| crystal | symmetry | system | functional | remark | result |
|---|---|---|---|---|---|
| CaZnGe | P63/mmc | - | r²SCAN+rVV10 | - | density of states within about 0.2 eV of the Fermi energy 0.188 states/eV per atom |
| V$_4$Pt$_5$Au | P4/mmm | - | r2SCAN | - | ΔE$_f$ -0.53 eV atom⁻¹ |
| Ca$_2$Cu$_4$Si$_3$P | P4mm | neutral Si-on-P antisite defect (Si$_{P}$), supercell size: 40 atoms, reference: pure elements | r²SCAN+D4 | - | ΔE$_f$ 0.86 eV |
| KPF6 | R-3 | - | HSE06 | doubtful | calculated band gap E$_g$ 9.74 eV |
| RbAg3Se2 | P-3m1 | - | r2SCAN | - | a 5.849 Å; unit cell dimension c 6.354 Å |
| Fe$_6$Co$_3$Pt$_2$Ni | P4mm | - | MS-B86bl | doubtful: it includes the strain energy of another functional's geometry | ΔE$_f$ -0.16 eV atom⁻¹ |
| NaZr$_2$AsTe$_2$ | R-3m | Ta substitutional on Zr (Ta$_{Zr}$), substitution level 1/8 | PET-OMAD-S (machine-learned potential) | - | substitution energy 2.12 eV |
| WC-type HfS | P-6m2 | (11-20) surface, 8.4 Å film | LDA | - | density of states within about 0.2 eV of the Fermi energy 0.685 states/eV per atom |